[r2SCAN+SOC] Zr3NbC4 (Cmmm), B_{C} defect (next to 2 Nb and 4 Zr), 12.5% B: DOS within ~0.4 eV of E_F = 0.187 states/eV per atom
[r2SCAN+D3(BJ)] Na3HClF (C2/m) (remark: doubtful: it includes the strain energy of another functional's geometry): E_mix (ref. Na3HF2 and Na3HCl2, both P-3m1) = 61.02 meV atom⁻¹
[SCAN+rVV10] TiPtCoCu (P21/m) (remark: doubtful: it includes the strain energy of another functional's geometry): enthalpy of formation = -0.48 eV/atom
[r²SCAN] MoFe2Al (Fm-3m), (110) surface, 10.2 Å film (remark: not the ground state; doubtful): DOS within ~0.2 eV of E_F = 0.945 states/eV per atom, spin polarization P close to the Fermi level = -24.74 %, maximum site-projected spin moment = 1.954 μ_B
[HSE06] SrIr2In2 (P4/nmm), (100) surface, 4.5 Å film: DOS within ~0.2 eV of E_F = 0.308 states/eV per atom
[SevenNet-l3i5 (machine-learned potential)] CuFeSb (R3m): lowest q = 0 optical phonon frequency ν_opt (minus sign if imaginary) = 42.58 cm⁻¹
[GGA-PBEsol] Zr2TiRuN4 (P21/m), neutral Zr vacancy (site 2 of 2), 32-atom cell: DOS within ~0.4 eV of E_F = 0.286 states/eV per atom
[LDA] RbNaTlBi (R3m), (11-20) face, 10.6 Å film: ionisation energy = 2.79 eV